{"formula": "La8Al2Si", "sg": "C2/m", "xc": "DFT-r2SCAN", "plasma frequency ω_p [eV]": 2.18, "rms Fermi velocity ⟨v_F²⟩^(1/2) [×10⁵ m/s]": 2.63, "electrical resistivity times electron MFP [×10⁻¹⁶ Ω m²]": 29.4, "minimum plasma frequency [eV]": 1.77, "Drude plasma energy (maximum over directions) [eV]": 2.67, "electrical resistivity times electron mean free path (ρ·λ) for transport along the best axis [×10⁻¹⁶ Ω m²]": 21.2}
{"formula": "Cu3 La2 Zn1", "sg": "Fmmm", "xc": "DFT-r2SCAN", "plasma frequency ω_p [eV]": 4.54, "rms Fermi velocity ⟨v_F²⟩^(1/2) [×10⁵ m/s]": 5.36, "electrical resistivity times electron MFP [×10⁻¹⁶ Ω m²]": 13.6, "minimum plasma frequency [eV]": 3.97, "Drude plasma energy (maximum over directions) [eV]": 4.82, "electrical resistivity times electron mean free path (ρ·λ) for transport along the best axis [×10⁻¹⁶ Ω m²]": 12.3}
{"formula": "Cr2 Mo1 N1 Pt1", "sg": "P4/mmm", "xc": "DFT-r2SCAN", "plasma frequency ω_p [eV]": 4.66, "rms Fermi velocity ⟨v_F²⟩^(1/2) [×10⁵ m/s]": 4.22, "electrical resistivity times electron MFP [×10⁻¹⁶ Ω m²]": 10.6, "minimum plasma frequency [eV]": 4.49, "Drude plasma energy (maximum over directions) [eV]": 4.98, "electrical resistivity times electron mean free path (ρ·λ) for transport along the best axis [×10⁻¹⁶ Ω m²]": 9.27}
{"formula": "Pd1 Sb1 U1", "sg": "P6_3/mmc", "xc": "DFT-r2SCAN", "plasma frequency ω_p [eV]": 1.71, "rms Fermi velocity ⟨v_F²⟩^(1/2) [×10⁵ m/s]": 2.64, "electrical resistivity times electron MFP [×10⁻¹⁶ Ω m²]": 49.4, "minimum plasma frequency [eV]": 1.28, "Drude plasma energy (maximum over directions) [eV]": 1.88, "electrical resistivity times electron mean free path (ρ·λ) for transport along the best axis [×10⁻¹⁶ Ω m²]": 42.4}
{"formula": "As3 Se5 Y8", "sg": "R-3m", "xc": "DFT-r2SCAN", "plasma frequency ω_p [eV]": 4.19, "rms Fermi velocity ⟨v_F²⟩^(1/2) [×10⁵ m/s]": 6.66, "electrical resistivity times electron MFP [×10⁻¹⁶ Ω m²]": 19.7, "minimum plasma frequency [eV]": 4.00, "Drude plasma energy (maximum over directions) [eV]": 4.29, "electrical resistivity times electron mean free path (ρ·λ) for transport along the best axis [×10⁻¹⁶ Ω m²]": 18.9}
{"formula": "Fe2 Nb1 Pt1", "sg": "P4/mmm", "xc": "DFT-r2SCAN", "plasma frequency ω_p [eV]": 4.25, "rms Fermi velocity ⟨v_F²⟩^(1/2) [×10⁵ m/s]": 4.49, "electrical resistivity times electron MFP [×10⁻¹⁶ Ω m²]": 13.4, "minimum plasma frequency [eV]": 4.25, "Drude plasma energy (maximum over directions) [eV]": 4.26, "electrical resistivity times electron mean free path (ρ·λ) for transport along the best axis [×10⁻¹⁶ Ω m²]": 13.2}
{"formula": "Fe1 La1 Sn1", "sg": "P4/nmm", "xc": "DFT-r2SCAN", "plasma frequency ω_p [eV]": 1.86, "rms Fermi velocity ⟨v_F²⟩^(1/2) [×10⁵ m/s]": 2.53, "electrical resistivity times electron MFP [×10⁻¹⁶ Ω m²]": 37.8, "minimum plasma frequency [eV]": 1.67, "Drude plasma energy (maximum over directions) [eV]": 1.95, "electrical resistivity times electron mean free path (ρ·λ) for transport along the best axis [×10⁻¹⁶ Ω m²]": 36.2}
{"formula": "L12 NbZn3", "sg": "Pm-3m", "xc": "DFT-r2SCAN", "plasma frequency ω_p [eV]": 4.70, "rms Fermi velocity ⟨v_F²⟩^(1/2) [×10⁵ m/s]": 6.30, "electrical resistivity times electron MFP [×10⁻¹⁶ Ω m²]": 14.8}